Calculated properties

LAK predicts that the zinc aluminum silicide ZnAl4Si (space group I4_1/amd) has a D(E) averaged from about 0.4 eV below to about 0.4 eV above E_F of 0.352 states/eV per atom.
r2SCAN+D3(BJ) predicts that Hf2WPd (space group Cmmm) has a D(E) averaged from about 0.4 eV below to about 0.4 eV above E_F of 0.648 states/eV per atom.
r²SCAN predicts that WTe2O8 (space group P-3m1) has a D(E) averaged from about 0.4 eV below to about 0.4 eV above E_F of 0.216 states/eV per atom.
r²SCAN predicts that the Ti-Zn compound TiZn (space group Pmma) (on the lattice of TiAl) has a D(E) averaged from about 0.4 eV below to about 0.4 eV above E_F of 0.905 states/eV per atom, a direction-averaged ω_p of 3.459 eV and a (ρλ)_avg over directions of 13.01 10⁻¹⁶ Ω m².